PET-OMAD-S+D3(BJ) (machine-learned potential) predicts that Mo2SSe3 [P3m1] (+1% biaxial strain in the (0001) plane) has a volume of 18.3 A^3/atom.